First-principles data

crystal	symmetry	system	method	strain energy [meV per atom]	direction-averaged in-plane stress σ_ip (positive for tension) [GPa]
rhombohedral cadmium chloride	R-3m, no. 166	+2% (0001) biaxial strain	PBE+D3(BJ)	3.375	1.222